Y2C (P-3m1)
functional: DFT-r2SCAN
shear modulus G: 25 GPa
modulus of elasticity: 66 GPa

AuAgPt4 (Cm), (103) slab
functional: DFT-r2SCAN
surface energy σ: 1.35 J/m2

MgTa2O6 (P42/mnm), interstitial He
functional: DFT-r2SCAN
change in total magnetization of the cell upon insertion of one He atom: 0.00 μB

cuprous oxide (Pn-3m)
functional: DFT-r2SCAN
bulk modulus: 127 GPa
expt.: bulk modulus = 110 GPa (cuprite, 300 K, adiabatic)

Y2TeO6 (P42/mnm)
functional: DFT-r2SCAN
density: 5.44 g/cm3
energy above the lowest-energy combination of other phases: 74 meV atom⁻¹
E_coh: 5.78 eV per atom

GaScO3 (P63cm)
functional: DD-RSH-CAM with spin-orbit coupling
calculated energy band gap: 6.18 eV

TaNiNdCaO6 (P-1)
functional: r2SCAN+U, with HSE06's ε∞
highest Γ-point phonon frequency including LO–TO splitting: 777 1/cm

tantalum triselenide (P21/m), (20-1) slab
functional: r2SCAN+rVV10
work function φ: 5.32 eV

Ba8Zr3Sb4O24 (Cmmm)
functional: DFT-r2SCAN
atomic volume: 14.7 Å^3/atom

Cu3SeBr2 (Imm2), (010) slab, slab: large
functional: RPBE
remark: relaxed again to a volume 10% larger than its try's
O adsorption energy (RPBE): 2.36 eV
adsorption energy of OOH calculated with the RPBE functional: 4.44 eV
ΔE(*O) − ΔE(*OOH) (GGA-RPBE): -2.08 eV

Ag2Zr5H8 (I4/mmm)
functional: DFT-PBEsol
formation energy: -0.54 eV per atom

ordered Mg0.5Zn0.5F2 (Cmcm)
functional: DFT-r2SCAN
formation energy: -3.09 eV per atom

YSbO2S (Pnma)
functional: HSE06+D3
formation energy: -2.14 eV per atom

Zn6Pd4Rh4Te (P4mm)
functional: DFT-HSE06
calculated energy band gap: 0.00 eV

CaBaCsH3S (P4/nmm)
functional: DFT-r2SCAN
atomic volume: 25.1 Å^3/atom

Cs2WO(O2)F4 (Cmc21)
functional: r2SCAN+rVV10
self-trapping energy EST of a hole: 1.45 eV
position of the hole polaron level relative to the valence band edge: 2.99 eV